Relaxed structures from a DFT study of these cases:
- a Si vacancy with added 2 H near the interface of amorphous SiO2 on amorphous InGaZnO4
- a Si vacancy near the interface of amorphous SiO2 on amorphous InGaZnO4

They can include metastable forms and reference structures, such as a clean host or a free molecule. Learned potentials proposed many of the starting structures, and made any amorphous part.

A periodic cell (Ga20H2In20O150Si34Zn20, charge +2), relaxed in r2SCAN:
246
Lattice="11 0 0 0 11 0 0 0 26.3236" pbc="T T T"
O 6.904 4.563 0.017
Si 9.339 10.113 0.087
O 4.761 10.301 0.083
O 7.647 9.997 0.168
O 6.736 1.914 0.428
O 9.784 0.577 0.474
O 1.572 7.497 0.523
Zn 8.848 2.17 0.601
O 4.661 3.786 0.583
Zn 0.479 5.809 0.552
Ga 6.294 0.174 0.731
O 2.184 2.534 0.733
O 2.106 10.437 0.838
In 5.424 5.83 0.924
O 9.573 6.044 0.988
O 6.653 7.509 1.151
O 10.025 9.062 1.152
In 8.648 7.597 1.873
Ga 0.933 8.765 1.875
Zn 3.032 3.902 1.97
In 1.918 1.042 2.196
O 9.062 3.272 2.166
O 1.091 4.771 2.182
O 6.063 10.816 2.505
O 4.312 5.451 2.684
Zn 4.635 9.41 2.693
Ga 10.709 3.662 2.838
O 2.735 8.488 2.836
O 10.974 7.543 3.094
O 5.991 2.884 3.167
O 0.728 10.268 3.178
O 0.466 2.063 3.321
O 3.155 2.551 3.447
O 3.526 10.96 3.359
Zn 7.852 2.577 3.455
O 8.156 8.573 3.647
Zn 3.684 7.023 3.746
Ga 5.56 4.555 3.788
Zn 0.828 5.962 3.839
Zn 7.463 10.339 3.814
O 7.017 5.679 3.914
In 5.046 1.246 4.033
Ga 2.267 9.857 4.142
O 8.549 0.916 4.187
O 5.139 8.274 4.297
O 10.355 4.612 4.453
In 10.636 0.643 4.616
Zn 6.856 7.459 4.848
In 9.953 8.245 4.779
O 2.405 6.196 4.954
Ga 2.531 2.217 5.165
O 6.263 10.935 5.29
O 1.691 0.578 5.444
O 4.774 4.602 5.449
In 8.398 4.978 5.375
O 7.31 3.19 5.557
O 2.596 9.072 5.729
O 10.067 10.006 5.783
O 4.205 1.838 5.949
O 8.603 6.99 5.863
Zn 5.107 9.385 5.974
O 0.191 7.163 6.137
O 1.821 3.604 6.178
Zn 10.87 3.738 6.222
In 7.929 1.242 6.308
O 10.129 1.923 6.264
Ga 3.14 4.967 6.272
Ga 1.941 7.533 6.462
Ga 5.633 3.534 6.754
O 6.219 8.006 6.984
O 9.488 4.806 7.279
In 2.064 10.545 7.29
O 3.133 6.46 7.411
Ga 9.959 6.699 7.473
O 6.172 1.882 7.57
O 4.255 10.168 7.56
Ga 4.569 0.988 7.735
O 6.577 4.914 7.693
Zn 9.896 9.969 7.705
O 3.954 3.968 7.819
O 7.888 10.694 7.889
Zn 5.359 6.517 8.065
Ga 7.448 8.831 8.079
Zn 10.502 1.781 8.247
O 1.619 8.686 8.231
O 9.196 8.218 8.283
O 0.315 0.04 8.433
O 2.809 1.301 8.405
O 8.621 2.222 8.368
Ga 2.509 3.122 8.572
Ga 7.96 3.987 8.595
O 0.669 3.31 8.84
O 0.333 6.23 8.752
Ga 7.105 1.148 9.229
In 2.248 7.009 9.372
O 4.422 7.528 9.494
O 5.196 0.614 9.644
Ga 10.74 4.745 9.614
In 4.78 9.544 9.746
O 6.841 8.883 9.828
O 6.844 3.03 9.896
O 8.894 4.988 9.872
Zn 0.866 9.614 9.919
O 3.293 3.122 10.366
Zn 5.154 3.796 10.395
O 6.069 5.626 10.734
O 2.862 10.094 10.711
O 3.115 5.765 10.763
O 10.275 10.248 10.811
O 7.736 0.476 10.889
In 3.08 1.113 10.873
O 1.3 8.058 11.11
In 8.37 9.417 11.151
O 9.722 2.458 11.342
Ga 7.851 5.745 11.251
Ga 4.653 6.663 11.301
O 0.364 4.963 11.353
Zn 2.216 4.273 11.547
Ga 10.525 0.849 11.735
In 7.714 2.407 11.796
O 8.775 7.274 11.76
O 1.222 1.565 11.872
O 4.715 8.478 12.012
O 5.611 2.646 12.189
In 0.18 6.875 12.39
Zn 10.221 3.906 12.565
O 7.819 4.44 12.583
In 2.636 8.921 12.672
O 3.538 1.221 12.995
O 4.469 5.633 13.064
O 7.504 9.318 13.248
O 9.846 0.037 13.334
O 5.913 0.263 13.382
Si 5.042 1.647 13.403
Ga 5.636 9.38 13.381
O 2.317 4.183 13.492
O 2.147 6.886 13.464
O 10.352 8.414 13.617
In 6.018 4.273 13.732
O 10.148 5.586 13.691
O 1.334 10.175 13.695
Zn 8.533 7.695 13.778
In 1.765 2.073 13.905
Si 3.049 5.595 13.925
O 6.627 7.001 13.949
Zn 7.86 0.135 14.036
O 8.132 2.053 14.06
O 10.728 2.769 14.074
Si 10.796 9.907 14.073
O 4.139 9.224 14.483
O 5.203 2.626 14.662
O 6.465 6.024 14.845
Si 9.385 2.588 14.971
Si 9.837 5.428 15.264
O 8.969 4.08 15.523
O 3.45 5.631 15.499
O 8.947 6.795 15.567
O 10.373 10.067 15.643
O 2.119 1.986 15.859
O 0.184 5.427 16.12
Si 4.144 9.723 16.06
O 5.444 10.691 16.136
O 9.743 1.603 16.201
H 6.557 6.671 16.277
H 8.406 6.963 16.367
O 7.928 10.813 16.357
O 2.817 10.511 16.491
Si 9.545 0.051 16.615
O 4.609 3.824 17.002
Si 3.639 5.106 17.03
Si 2.489 1.018 17.066
O 6.747 7.175 17.1
O 4.426 8.51 17.061
Si 6.544 0.218 17.188
O 6.372 1.811 17.371
O 2.182 4.792 17.669
Si 0.673 5.379 17.655
O 3.805 1.501 17.902
Si 5.023 2.562 17.914
Si 5.353 7.475 17.893
O 4.419 6.163 17.974
O 1.276 0.944 18.132
O 9.936 10.768 18.136
O 0.658 6.906 18.206
O 10.632 4.489 18.511
O 6.48 10.509 18.634
Si 10.957 0.698 19.012
O 10.097 2.037 19.299
O 5.844 8.072 19.319
O 5.372 3.078 19.409
O 2.643 8.066 19.545
Si 1.199 7.337 19.663
Si 10.367 3.538 19.798
Si 5.902 9.614 19.862
O 4.358 9.942 20.243
O 3.147 3.981 20.439
O 0.197 8.362 20.412
O 0.343 10.99 20.393
O 1.367 5.99 20.529
O 0.684 3.477 20.716
Si 4.728 3.832 20.673
O 9.136 4.099 20.71
Si 3.364 8.799 20.808
O 5.294 5.343 20.852
Si 1.803 4.551 21.099
O 6.739 9.836 21.213
Si 0.638 9.678 21.272
O 4.098 7.653 21.699
O 2.207 9.534 21.66
O 4.986 2.998 22.029
Si 5.05 6.397 22.056
Si 8.843 3.963 22.297
O 6.515 6.95 22.408
O 7.558 3.035 22.554
O 1.947 4.729 22.69
O 10.848 9.788 22.654
Si 6.777 10.377 22.763
O 6.091 0.834 22.906
O 8.924 8.038 22.859
Si 6.127 2.433 23.017
O 10.181 3.414 23.015
O 8.568 5.407 23.051
O 8.362 10.613 23.061
Si 7.875 6.884 23.232
O 4.4 5.574 23.323
Si 9.464 9.486 23.384
O 6.123 9.354 23.809
Si 2.952 5.067 23.893
O 5.789 2.904 24.536
Si 10.594 3.433 24.583
O 2.385 6.347 24.732
O 0.762 2.35 24.835
O 2.998 3.703 24.787
O 7.589 6.931 24.841
O 9.74 9.488 24.972
O 2.84 9.099 25.087
O 3.011 0.929 25.154
O 10.923 4.929 25.172
O 9.156 3.17 25.335
Si 2.273 2.382 25.435
In 8.724 5.271 25.624
In 6.199 8.471 25.623
Si 2.771 7.583 25.707
Si 3.161 10.479 25.914
Si 5.964 3.233 26.106
O 4.327 7.3 26.184

A periodic cell (Ga20H2In20O150Si34Zn20, charge +4), relaxed in r2SCAN:
246
Lattice="11 0 0 0 11 0 0 0 26.3236" pbc="T T T"
Si 9.296 10.101 0.077
O 4.726 10.28 0.13
O 7.611 9.991 0.165
O 9.742 0.564 0.504
O 6.738 1.913 0.459
Zn 0.469 5.811 0.535
O 1.561 7.492 0.52
Zn 8.83 2.17 0.64
O 4.654 3.769 0.597
Ga 6.272 0.173 0.726
O 2.176 2.534 0.734
O 2.058 10.417 0.837
In 5.414 5.818 0.886
O 9.555 6.024 0.976
O 6.642 7.494 1.141
O 10 9.059 1.139
In 8.626 7.582 1.872
Ga 0.936 8.784 1.852
Zn 3.034 3.907 1.957
In 1.906 1.044 2.184
O 9.061 3.277 2.193
O 1.092 4.784 2.173
O 6.059 10.844 2.509
Zn 4.622 9.434 2.641
O 4.316 5.473 2.669
Ga 10.72 3.682 2.848
O 2.736 8.505 2.83
O 10.973 7.555 3.076
O 5.999 2.932 3.173
O 0.719 10.269 3.195
O 0.463 2.073 3.315
O 3.518 10.977 3.343
O 3.156 2.56 3.436
Zn 7.85 2.618 3.503
O 8.164 8.611 3.636
Zn 3.7 7.044 3.72
Ga 5.575 4.611 3.778
Zn 0.847 5.986 3.816
Zn 7.467 10.372 3.8
O 7.037 5.731 3.916
In 5.04 1.279 3.998
Ga 2.272 9.867 4.139
O 8.554 0.944 4.19
O 5.151 8.306 4.266
O 10.364 4.641 4.455
In 10.647 0.66 4.624
Zn 6.876 7.514 4.846
In 9.98 8.286 4.759
O 2.413 6.237 4.945
Ga 2.536 2.233 5.157
O 6.272 10.979 5.271
O 1.7 0.595 5.45
O 4.802 4.666 5.448
In 8.416 5.027 5.379
O 7.347 3.224 5.538
O 2.649 9.102 5.733
O 8.629 7.038 5.848
O 10.043 10.038 5.783
O 4.22 1.872 5.932
Zn 5.096 9.436 5.931
O 1.817 3.635 6.128
Zn 10.876 3.771 6.222
Ga 3.139 4.978 6.243
O 0.211 7.23 6.152
In 7.94 1.268 6.31
O 10.132 1.951 6.274
Ga 1.973 7.561 6.455
Ga 5.656 3.583 6.743
O 6.256 8.06 6.904
O 9.505 4.861 7.29
In 2.1 10.576 7.297
O 3.152 6.468 7.402
Ga 9.998 6.743 7.49
O 4.301 10.232 7.542
O 6.204 1.94 7.561
Ga 4.593 1.058 7.715
O 6.609 4.96 7.672
Zn 9.916 9.997 7.706
O 3.959 3.991 7.779
Zn 5.344 6.553 7.891
O 7.902 10.734 7.888
Ga 7.46 8.867 8.055
Zn 10.529 1.809 8.25
O 1.671 8.714 8.249
O 9.206 8.25 8.288
O 0.34 0.067 8.424
O 2.841 1.338 8.418
O 8.654 2.278 8.38
Ga 2.552 3.16 8.601
Ga 7.992 4.048 8.602
O 0.708 3.336 8.833
O 0.376 6.256 8.767
Ga 7.13 1.199 9.228
O 4.473 7.611 9.343
In 2.285 7.019 9.386
O 5.228 0.691 9.639
Ga 10.795 4.763 9.633
In 4.797 9.636 9.705
O 6.846 8.912 9.805
O 6.886 3.084 9.917
O 8.952 4.981 9.919
Zn 0.92 9.636 9.922
O 3.357 3.183 10.385
Zn 5.227 3.829 10.545
O 2.887 10.137 10.69
O 6.154 5.668 10.809
O 3.278 5.874 10.845
O 10.316 10.254 10.79
O 7.795 0.521 10.866
In 3.12 1.158 10.873
Ga 4.815 6.859 11.048
O 1.361 8.075 11.127
In 8.399 9.444 11.111
O 0.497 4.999 11.343
Ga 7.941 5.77 11.3
O 9.809 2.485 11.369
Zn 2.358 4.362 11.591
Ga 10.564 0.838 11.735
O 8.873 7.299 11.744
In 7.803 2.456 11.784
O 1.261 1.553 11.882
O 4.743 8.528 11.927
O 5.723 2.686 12.281
In 0.224 6.896 12.411
Zn 10.484 3.857 12.58
O 7.862 4.503 12.67
In 2.674 8.939 12.687
O 3.615 1.27 12.975
O 7.564 9.331 13.177
O 9.884 0.031 13.331
O 5.948 0.227 13.382
Si 5.119 1.632 13.431
O 4.599 5.496 13.433
Ga 5.688 9.311 13.367
O 2.388 4.15 13.521
O 2.225 6.856 13.482
O 10.242 5.537 13.677
Zn 8.566 7.737 13.718
O 10.446 8.404 13.681
O 1.379 10.236 13.715
In 1.801 1.904 13.928
O 6.358 7.279 13.873
Zn 7.882 0.117 14.025
O 8.166 2.049 14.019
In 6.325 4.121 14
O 10.801 2.741 14.137
Si 3.009 5.556 14.087
Si 10.842 9.918 14.099
O 4.123 9.242 14.411
O 5.712 6.359 14.526
O 5.3 2.542 14.756
Si 9.414 2.557 14.96
Si 9.75 5.415 15.203
O 8.885 4.05 15.439
O 8.674 6.668 15.389
O 3.236 5.616 15.669
O 10.395 10.097 15.659
O 2.21 1.722 15.853
Si 4.209 9.601 16.023
H 7.964 6.692 16.085
O 5.427 10.666 16.112
O 9.717 1.609 16.222
O 0.003 5.482 16.178
O 7.913 10.821 16.311
Si 9.526 0.049 16.628
O 2.883 10.257 16.645
O 4.745 8.284 16.781
Si 2.513 0.803 17.117
O 4.439 3.756 17.097
Si 6.525 0.2 17.164
Si 3.459 5.032 17.17
O 6.695 6.538 17.208
O 6.317 1.788 17.382
Si 0.507 5.389 17.709
O 1.983 4.713 17.756
H 7.124 5.966 17.859
Si 5.342 7.264 17.871
O 3.79 1.359 17.968
Si 4.947 2.482 17.964
O 1.251 0.786 18.124
O 4.22 6.127 18.096
O 0.562 6.914 18.242
O 9.865 10.751 18.156
O 10.435 4.529 18.553
O 6.501 10.446 18.586
Si 10.925 0.651 19.024
O 5.864 7.996 19.22
O 10.11 2.024 19.265
O 5.327 3.011 19.445
O 2.588 8.076 19.507
Si 1.153 7.343 19.679
Si 10.293 3.519 19.815
Si 5.907 9.539 19.795
O 4.363 9.88 20.148
O 3.109 3.97 20.446
O 0.288 10.987 20.431
O 1.357 6.003 20.546
O 0.168 8.363 20.452
O 0.624 3.507 20.709
Si 4.684 3.792 20.697
O 9.046 4.015 20.741
O 5.29 5.294 20.847
Si 3.346 8.783 20.761
Si 1.764 4.553 21.1
O 6.716 9.743 21.169
Si 0.636 9.677 21.297
O 4.094 7.627 21.633
O 2.219 9.544 21.633
Si 5.035 6.375 22.03
O 4.924 2.975 22.065
Si 8.787 3.914 22.333
O 6.505 6.921 22.386
O 7.5 3.008 22.629
O 1.909 4.703 22.698
O 10.867 9.767 22.695
Si 6.759 10.328 22.704
O 6.058 0.78 22.828
O 8.925 8.005 22.854
Si 6.067 2.37 23.025
O 10.135 3.365 23.035
O 8.345 10.575 22.993
O 8.543 5.373 23.082
Si 7.858 6.866 23.221
O 4.369 5.574 23.304
Si 9.452 9.465 23.363
O 6.116 9.329 23.786
Si 2.93 5.055 23.882
O 5.717 2.777 24.563
Si 10.591 3.405 24.585
O 2.359 6.329 24.733
O 0.765 2.335 24.835
O 2.994 3.699 24.793
O 7.568 6.931 24.832
O 9.687 9.5 24.96
O 2.824 9.089 25.085
O 3.005 0.915 25.173
O 10.902 4.92 25.156
Si 2.275 2.375 25.435
O 9.179 3.157 25.392
In 8.703 5.269 25.592
In 6.183 8.459 25.604
Si 2.756 7.57 25.695
Si 3.133 10.463 25.92
Si 5.942 3.2 26.1
O 4.315 7.29 26.165
O 6.876 4.545 26.273

A periodic cell (Ga20H2In20O150Si34Zn20), relaxed in r2SCAN:
246
Lattice="11 0 0 0 11 0 0 0 26.3236" pbc="T T T"
Si 9.303 10.091 0.112
O 4.737 10.307 0.076
O 7.609 9.978 0.167
O 6.712 1.905 0.415
O 9.742 0.563 0.459
O 1.532 7.488 0.521
Zn 8.828 2.165 0.635
O 4.628 3.759 0.584
Zn 0.435 5.794 0.599
Ga 6.275 0.168 0.733
O 2.148 2.515 0.736
O 2.083 10.44 0.813
In 5.392 5.81 0.932
O 9.528 6.037 0.998
O 6.624 7.488 1.163
O 9.984 9.045 1.179
In 8.618 7.581 1.914
Ga 0.917 8.73 1.909
Zn 2.997 3.89 1.985
In 1.899 1.013 2.205
O 9.043 3.251 2.206
O 1.065 4.748 2.201
O 6.07 10.791 2.495
O 4.311 5.414 2.688
Zn 4.631 9.381 2.698
O 2.713 8.463 2.831
Ga 10.694 3.626 2.876
O 10.961 7.483 3.087
O 0.739 10.253 3.146
O 6.013 2.856 3.169
O 0.451 2.026 3.328
O 3.52 10.935 3.315
O 3.149 2.542 3.44
Zn 7.869 2.496 3.505
Zn 3.672 7.003 3.747
O 8.168 8.554 3.693
Ga 5.57 4.524 3.791
O 7.033 5.643 3.919
Zn 0.813 5.923 3.92
Zn 7.409 10.296 3.881
In 5.044 1.212 4.001
O 8.569 0.828 4.247
O 5.146 8.225 4.245
Ga 2.259 9.849 4.154
O 10.376 4.543 4.51
In 10.659 0.615 4.664
In 9.978 8.195 4.794
O 2.437 6.148 4.944
Zn 6.839 7.41 4.885
Ga 2.578 2.223 5.175
O 6.154 10.889 5.277
O 1.778 0.568 5.389
In 8.416 4.952 5.386
O 4.789 4.596 5.457
O 7.312 3.156 5.576
O 2.679 9.017 5.709
O 10.622 9.844 5.777
O 4.285 1.909 5.913
O 8.623 6.971 5.871
Zn 5.028 9.315 5.96
O 0.222 7.018 6.1
O 10.143 1.866 6.313
O 1.892 3.576 6.262
Zn 10.899 3.659 6.332
Ga 3.179 4.99 6.289
In 7.956 1.248 6.367
Ga 1.925 7.534 6.525
Ga 5.651 3.507 6.737
O 6.221 7.926 6.908
O 9.478 4.775 7.282
In 2.009 10.494 7.251
O 8.192 10.478 7.422
O 3.059 6.399 7.452
Ga 10.025 6.633 7.495
Ga 4.528 0.963 7.648
O 6.158 1.82 7.61
O 6.625 4.917 7.639
Zn 10.057 9.828 7.646
O 4.268 10.143 7.577
Ga 7.53 8.813 7.847
O 4.035 3.911 7.914
O 2.771 1.269 8.185
O 1.613 8.622 8.188
Zn 5.663 6.595 8.336
O 9.23 8.12 8.298
Zn 10.394 1.662 8.356
O 8.52 2.211 8.431
Ga 2.437 3.034 8.467
O 0.338 10.993 8.469
Ga 7.995 4.021 8.572
O 0.597 3.252 8.726
O 0.399 6.164 8.754
Ga 6.843 1.455 9.399
In 2.315 6.957 9.415
O 4.387 7.624 9.491
Ga 10.82 4.679 9.627
O 6.851 9.075 9.551
O 5.049 0.716 9.698
In 4.78 9.612 9.738
O 6.669 3.296 9.896
Zn 4.884 4.104 9.875
O 8.988 4.88 9.899
Zn 0.965 9.635 9.978
O 3.157 3.038 10.263
O 6.309 6.082 10.43
O 3.531 5.573 10.612
O 2.864 10.115 10.75
O 7.705 0.668 10.82
In 8.405 9.552 10.841
O 10.349 10.269 10.86
In 3.208 1.123 11.002
O 1.381 7.972 11.098
Ga 7.98 5.845 11.167
O 0.567 4.962 11.296
Ga 4.827 6.768 11.314
O 9.845 2.429 11.37
Zn 2.399 4.293 11.534
O 8.974 7.295 11.662
In 7.812 2.638 11.757
Ga 10.637 0.812 11.858
O 1.339 1.499 11.99
O 4.754 8.526 12.045
O 5.792 2.615 12.32
In 0.104 6.89 12.357
Zn 10.621 3.762 12.544
O 7.781 4.624 12.535
In 2.68 8.896 12.719
O 7.5 9.451 12.684
O 3.696 1.259 13.088
O 4.69 5.767 13.114
O 2.252 6.844 13.381
O 9.919 10.952 13.415
Si 5.208 1.699 13.542
O 2.551 4.18 13.456
Ga 5.694 9.365 13.512
Zn 7.935 0.16 13.555
Zn 8.326 7.875 13.636
O 5.978 0.261 13.668
O 10.437 5.367 13.668
O 10.271 8.259 13.76
O 1.294 9.989 13.795
O 8.282 2.047 13.932
In 6.177 4.378 13.892
Si 3.21 5.633 13.89
In 1.971 2.083 13.986
O 10.913 2.556 14.055
Si 10.76 9.75 14.182
O 4 9.379 14.473
O 6.635 8.222 14.597
O 5.267 2.733 14.772
Si 9.541 2.398 14.91
O 8.339 6.213 14.946
Si 9.734 5.299 15.113
O 7.144 5.498 15.4
O 3.533 5.663 15.48
H 6.452 7.968 15.523
O 9.239 3.848 15.558
O 10.257 9.87 15.736
O 2.188 2.143 15.965
O 9.784 1.403 16.145
Si 3.992 9.784 16.058
O 10.738 5.881 16.216
O 5.321 10.676 16.297
H 6.664 6.431 16.544
O 2.691 10.618 16.518
O 7.854 10.763 16.591
Si 9.469 10.914 16.68
Si 3.478 5.14 17.019
O 4.133 8.515 17.035
Si 2.456 1.111 17.145
O 4.418 3.843 17.116
O 6.455 7.248 17.078
Si 6.457 0.234 17.282
O 6.29 1.843 17.41
O 1.926 4.916 17.447
Si 0.448 5.566 17.624
Si 5.082 7.514 17.881
O 3.761 1.507 18.043
Si 4.956 2.592 17.972
O 4.165 6.193 18.048
O 1.224 1.079 18.186
O 9.959 10.74 18.202
O 0.577 7.026 18.309
O 10.511 4.59 18.518
O 6.347 10.615 18.777
Si 10.912 0.752 19.038
O 10.023 2.084 19.3
O 5.58 8.15 19.303
O 5.363 3.139 19.449
O 2.57 8.162 19.663
Si 10.288 3.597 19.775
Si 1.136 7.414 19.757
Si 5.768 9.649 19.924
O 0.334 0.071 20.435
O 3.085 4.017 20.404
O 4.27 10.031 20.429
O 0.127 8.426 20.52
O 1.327 6.056 20.601
O 0.613 3.544 20.689
Si 4.666 3.884 20.683
O 9.066 4.124 20.724
O 5.2 5.404 20.883
Si 3.283 8.865 20.944
Si 1.75 4.587 21.094
Si 0.569 9.764 21.339
O 6.668 9.759 21.261
O 4.019 7.695 21.81
O 2.115 9.583 21.799
O 4.914 3.048 22.044
Si 4.984 6.434 22.108
Si 8.785 3.965 22.308
O 6.463 6.967 22.439
O 7.497 3.036 22.56
O 1.929 4.703 22.69
O 10.731 9.909 22.688
O 6.001 0.837 22.849
Si 6.671 10.361 22.786
O 8.877 8.05 22.864
Si 6.056 2.433 23.003
O 10.124 3.416 23.026
O 8.513 5.411 23.062
O 8.242 10.605 23.142
Si 7.832 6.892 23.247
O 4.366 5.578 23.368
Si 9.379 9.503 23.421
O 5.993 9.371 23.847
Si 2.909 5.063 23.908
O 5.731 2.869 24.533
Si 10.55 3.433 24.596
O 2.334 6.353 24.723
O 0.725 2.349 24.83
O 2.952 3.704 24.805
O 7.556 6.944 24.854
O 9.693 9.45 24.997
O 2.98 0.928 25.134
O 2.82 9.089 25.083
O 10.89 4.927 25.183
Si 2.233 2.373 25.442
O 9.12 3.167 25.354
In 8.689 5.27 25.639
In 6.154 8.467 25.65
Si 2.732 7.577 25.711
Si 3.138 10.479 25.903
Si 5.926 3.215 26.1
O 4.284 7.279 26.192
O 6.855 4.559 26.304

A periodic cell (Ga20H2In20O150Si34Zn20, charge +3, net moment 1 μB), relaxed in r2SCAN:
246
Lattice="11 0 0 0 11 0 0 0 26.3236" pbc="T T T"
Si 9.314 10.111 0.088
O 4.74 10.295 0.122
O 7.626 9.992 0.177
O 9.756 0.575 0.494
O 6.743 1.92 0.456
O 1.569 7.496 0.52
Zn 8.847 2.183 0.64
O 4.659 3.774 0.601
Zn 0.471 5.814 0.55
Ga 6.287 0.18 0.73
O 2.182 2.536 0.747
O 2.075 10.428 0.842
In 5.42 5.823 0.897
O 9.561 6.038 0.991
O 6.648 7.501 1.149
O 10.019 9.067 1.149
In 8.639 7.599 1.876
Ga 0.943 8.784 1.859
Zn 3.043 3.913 1.969
In 1.921 1.046 2.203
O 9.087 3.285 2.202
O 1.106 4.788 2.186
O 6.074 10.844 2.51
O 4.335 5.47 2.685
Zn 4.643 9.432 2.655
O 2.751 8.502 2.822
Ga 10.742 3.677 2.863
O 10.995 7.555 3.089
O 6.021 2.922 3.183
O 0.739 10.274 3.197
O 0.49 2.075 3.339
O 3.53 10.984 3.35
O 3.172 2.587 3.466
Zn 7.875 2.603 3.497
O 8.185 8.604 3.647
Zn 3.712 7.048 3.731
Ga 5.592 4.598 3.785
Zn 0.862 5.99 3.836
Zn 7.48 10.364 3.805
O 7.056 5.711 3.925
In 5.06 1.275 4.005
Ga 2.292 9.854 4.132
O 8.577 0.931 4.203
O 5.16 8.308 4.269
O 10.419 4.617 4.495
In 10.669 0.658 4.639
Zn 6.887 7.499 4.841
In 9.994 8.274 4.776
O 2.44 6.214 4.952
Ga 2.569 2.238 5.18
O 6.284 10.977 5.274
In 8.454 5.016 5.374
O 1.726 0.611 5.457
O 4.824 4.65 5.469
O 7.37 3.223 5.561
O 2.639 9.09 5.728
O 10.114 10.021 5.804
O 4.26 1.903 5.94
O 8.653 7.021 5.865
Zn 5.119 9.433 5.931
O 0.232 7.183 6.146
Ga 3.185 5.006 6.248
In 7.965 1.256 6.317
O 10.154 1.952 6.281
O 1.908 3.609 6.288
Zn 10.917 3.761 6.282
Ga 1.973 7.567 6.498
Ga 5.716 3.568 6.734
O 6.265 8.062 6.914
O 9.511 4.845 7.308
In 2.095 10.566 7.289
O 3.164 6.445 7.422
Ga 9.995 6.735 7.482
O 4.301 10.233 7.529
O 6.229 1.915 7.56
Ga 4.6 1.057 7.704
O 6.628 4.965 7.683
Zn 9.932 9.982 7.73
O 4.091 3.98 7.933
Zn 5.383 6.584 7.924
O 7.933 10.723 7.884
Ga 7.471 8.872 8.052
O 1.675 8.691 8.226
Zn 10.517 1.78 8.266
O 9.209 8.236 8.299
O 0.357 0.059 8.436
O 2.836 1.337 8.365
O 8.653 2.266 8.408
Ga 2.511 3.149 8.51
Ga 8.023 4.048 8.599
O 0.672 3.333 8.8
O 0.373 6.253 8.773
Ga 7.119 1.233 9.246
O 4.44 7.649 9.337
In 2.274 7.017 9.406
O 5.208 0.709 9.63
Ga 10.799 4.755 9.641
In 4.785 9.659 9.686
O 6.829 8.931 9.794
O 6.827 3.134 9.888
O 8.961 4.964 9.941
Zn 0.935 9.659 9.936
Zn 5.097 4.009 9.966
O 3.287 3.178 10.324
O 6.169 5.754 10.642
O 2.879 10.153 10.687
O 3.336 5.836 10.791
O 10.281 10.248 10.762
O 7.78 0.56 10.883
In 3.13 1.183 10.855
Ga 4.822 6.89 11.036
O 1.364 8.077 11.134
In 8.373 9.46 11.097
O 0.543 4.992 11.327
Ga 7.911 5.78 11.273
O 9.769 2.514 11.387
Zn 2.419 4.348 11.601
Ga 10.493 0.844 11.684
O 8.871 7.292 11.73
In 7.745 2.54 11.77
O 1.222 1.497 11.854
O 4.728 8.533 11.943
O 5.692 2.607 12.293
In 0.2 6.88 12.379
Zn 10.63 3.796 12.586
O 7.732 4.569 12.678
In 2.66 8.953 12.686
O 3.59 1.187 12.968
O 7.56 9.325 13.15
O 9.87 0.016 13.309
O 5.922 0.183 13.447
Si 5.088 1.586 13.444
O 4.557 5.6 13.408
Ga 5.676 9.285 13.395
O 2.38 4.197 13.512
O 2.184 6.905 13.493
O 10.254 5.492 13.647
Zn 8.552 7.722 13.69
O 10.447 8.391 13.664
O 1.353 10.262 13.755
Zn 7.874 0.138 13.946
In 1.732 1.63 13.924
In 6.127 4.125 13.887
O 6.336 7.329 13.92
O 8.172 2.05 14.006
O 10.83 2.669 14.143
Si 2.965 5.599 14.081
Si 10.802 9.905 14.094
O 4.089 9.235 14.432
O 5.648 6.42 14.545
O 5.219 2.526 14.759
Si 9.422 2.533 14.949
Si 9.768 5.394 15.176
O 8.679 6.643 15.348
O 8.952 4.023 15.459
O 3.232 5.643 15.663
O 10.346 10.066 15.651
O 2.209 1.681 15.846
H 7.974 6.666 16.042
Si 4.186 9.591 16.043
O 5.391 10.665 16.143
O 9.706 1.579 16.217
O 0.014 5.526 16.162
O 7.884 10.803 16.34
Si 9.493 0.029 16.629
O 2.862 10.235 16.685
O 4.734 8.277 16.797
Si 2.504 0.792 17.132
O 4.421 3.76 17.085
Si 6.503 0.199 17.177
Si 3.453 5.043 17.158
O 6.695 6.546 17.209
O 6.301 1.79 17.383
O 1.978 4.729 17.749
Si 0.5 5.399 17.694
H 7.121 5.954 17.843
Si 5.343 7.26 17.88
O 3.775 1.368 17.978
Si 4.933 2.49 17.955
O 1.244 0.792 18.14
O 4.223 6.12 18.1
O 9.863 10.736 18.154
O 0.546 6.917 18.253
O 10.435 4.523 18.534
O 6.482 10.458 18.608
Si 10.911 0.646 19.024
O 5.859 7.997 19.23
O 10.095 2.021 19.263
O 5.32 3.03 19.433
O 2.578 8.069 19.518
Si 1.14 7.34 19.689
Si 10.293 3.518 19.802
Si 5.897 9.539 19.81
O 4.351 9.875 20.16
O 0.27 10.984 20.433
O 3.11 3.978 20.454
O 0.157 8.361 20.461
O 1.343 6.001 20.557
O 0.629 3.501 20.691
Si 4.687 3.802 20.695
O 9.056 4.022 20.737
O 5.29 5.305 20.847
Si 3.335 8.779 20.771
Si 1.759 4.55 21.104
O 6.706 9.743 21.182
Si 0.622 9.678 21.303
O 4.083 7.625 21.645
O 2.206 9.544 21.637
Si 5.03 6.376 22.038
O 4.94 2.978 22.056
Si 8.799 3.921 22.332
O 6.497 6.924 22.399
O 7.513 3.008 22.621
O 1.902 4.697 22.702
O 10.86 9.77 22.703
Si 6.757 10.331 22.719
O 6.061 0.787 22.835
O 8.917 8.012 22.858
Si 6.078 2.379 23.027
O 10.149 3.382 23.035
O 8.343 10.579 23.002
O 8.543 5.381 23.067
Si 7.856 6.867 23.228
O 4.363 5.563 23.301
Si 9.446 9.468 23.377
O 6.113 9.334 23.799
Si 2.921 5.059 23.887
O 5.726 2.796 24.56
Si 10.587 3.421 24.596
O 2.364 6.348 24.721
O 2.985 3.709 24.803
O 7.572 6.928 24.838
O 0.758 2.344 24.85
O 9.691 9.493 24.97
O 2.834 9.099 25.089
O 3.005 0.926 25.174
O 10.911 4.927 25.169
Si 2.269 2.382 25.447
O 9.162 3.164 25.374
In 8.715 5.274 25.615
In 6.193 8.465 25.617
Si 2.763 7.578 25.697
Si 3.145 10.474 25.925
Si 5.947 3.21 26.104
O 4.32 7.291 26.167
O 6.879 4.555 26.279
